Computed values

Compound; Case; Functional; Remark; Initial-state chemical shift of the O 1s binding energy from its mean in the defect-free film [eV]; O 1s binding energy shift in the initial-state approximation, relative to the same atom without the defect [eV]
reduced-density amorphous InGaZnO4 (ρ = 5.24 g cm⁻³); "O atom (bonded to 2 In and 1 Zn; 2.77 Å from the defect) at an O vacancy holding two H (charge 0; as two H on metals; the missing O was bonded to 1 In, 1 Ga and 1 Zn; nearest metals Ga at 1.7 Å, Zn at 1.8 Å, In at 2.7 Å, Zn at 2.8 Å and In at 3.5 Å)"; r²SCAN; "not checked against measurements; a learned potential made the glass; with the core hole its sign may differ"; 0.18; 0.17